AlN (F-43m), (100) surface, 19.7 Å slab, relaxed in the 1×1 cell, cut between atomic planes 1.09 Å apart, with N outermost on one side and Al on the other, on the side cut with Al outermost, for the N atom 1.11 Å below the outermost atom by DFT-r2SCAN (remark: may depend on the slab's thickness) => outward displacement from the ideal bulk position 0.00 Å, magnitude of the lateral shift from the unrelaxed bulk position 0.00 Å, Bader effective charge Q -2.45 e, closest N-Al contact 1.897 Å, atomic magnetic moment 0.06 μ_B
molybdenum monocarbide (10-10) (P-6m2), WC structure type, 17.7 Å relaxed slab, surface cell 1×1, cleavage spacing 1.68 Å, C/Mo terminated faces, at the Mo-terminated surface the Mo atom lying 0.39 Å below the outermost atom by DFT-r2SCAN => outward displacement from the ideal bulk position -0.38 Å, magnitude of the lateral shift from the unrelaxed bulk position 1.41 Å, Bader effective charge Q 1.20 e, closest Mo-C contact 2.063 Å
SrF2 (Fm-3m), (111) surface, fluorite-type structure, 16.7 Å slab, relaxed in the 1×1 cell, cut between atomic planes 1.67 Å apart, with F outermost on both sides, for the Sr atom 0.80 Å below the outermost atom by DFT-r2SCAN => outward displacement from the ideal bulk position -0.01 Å, magnitude of the lateral shift from the unrelaxed bulk position 0.00 Å, Bader effective charge Q 1.72 e, closest Sr-F contact 2.479 Å
NiGa (111) (Pm-3m), relaxed 1×1 slab with Ga and Ni terminations, thickness 16.6 Å, interlayer spacing at the cut 0.83 Å, outermost Ga of the Ga-terminated surface by DFT-r2SCAN => outward displacement from the ideal bulk position 0.00 Å, magnitude of the lateral shift from the unrelaxed bulk position 0.00 Å, Bader effective charge Q 0.24 e, closest Ga-Ni contact 2.505 Å
cobalt aluminide (110) (Pm-3m), Al site 2.08 Å under the highest surface atom, optimized 1×1 slab, 16.0 Å thick, cut between layers with spacing d = 1.99 Å, Co + Al termination at both top and bottom by DFT-r2SCAN => outward displacement from the ideal bulk position 0.01 Å, magnitude of the lateral shift from the unrelaxed bulk position 0.00 Å, Bader effective charge Q 2.04 e, closest Al-Co contact 2.365 Å
SrTiO3 (Pm-3m), (110) surface, cubic perovskite structure, 16.6 Å slab, relaxed in the 1×1 cell, a cut that shares one atomic plane's atoms between the two sides, with O outermost on both sides, for the O atom 2.27 Å below the outermost atom by DFT-r2SCAN (remark: in r2SCAN the structure is unstable, or nearly so, even before it's strained; may depend on the slab's thickness) => outward displacement from the ideal bulk position 0.16 Å, magnitude of the lateral shift from the unrelaxed bulk position 0.25 Å, Bader effective charge Q -1.32 e, closest O-Ti contact 1.87 Å
cobalt (Fm-3m), B step edge (close-packed, triangular microfacet) on the (111) face, stepped (775) face without reconstruction, monolayer steps, 13.4 Å terrace width, 11-coordinate Co atom counting bonds up to 2.94 Å by DFT-PBEsol => displacement Δz from the ideal bulk site along the outward normal of the vicinal surface 0.04 Å, average change from bulk in the lengths of bonds to neighboring atoms -0.3 %, mean energy of the filled d states (EF set to zero) -2.21 eV, atomic magnetic moment 1.61 μ_B
gallium oxide (101) (C2/m), β-gallia-type structure, axes b < c < a, β = 104°, 16.4 Å slab, relaxed in the 1×1 cell, a corrugated cut whose sides interlock by 1.27 Å, with Ga outermost on both sides, for the O atom 0.30 Å below the outermost atom by DFT-r2SCAN (remark: may depend on the slab's thickness; the clean faces are a reconstruction, which may need heat to form) => outward displacement from the ideal bulk position 0.01 Å, magnitude of the lateral shift from the unrelaxed bulk position 1.93 Å, Bader effective charge Q -1.29 e, closest O-Ga contact 1.849 Å